First-principles data

Within optB88-vdW, W₂MoTa [No. 47] is found to have an enthalpy of formation of -0.11 eV per atom. A 2D form of Bi₄Sb₂Te₉ (-0.5% biaxial strain in its plane) was studied in DFT (PBEsol), where its electron affinity (EA) equals 4.31 eV.